Computed values

PdSn (space group P63/mmc) (on the lattice of AuSn) was studied in SG4, where its calculated E_gap equals 0.00 eV. As measured, unstrained PdSn (B31, Pnma) has a band gap of 0 eV (a metal, no gap).

Within HSE06@PBE, Ga2BP3 (space group I-4m2) (on the lattice of Al2BP3) is found to have a calculated E_gap of 1.47 eV.

SbTe₅ (space group P2/m, No. 10) (+3% biaxial strain in the (001) plane) was studied in OFR2, where its calculated E_gap equals 0.00 eV.

Within HISS, Ge₂Si₅C (space group Pmm2, No. 25) (remark: doubtful) is found to have a calculated E_gap of 0.60 eV.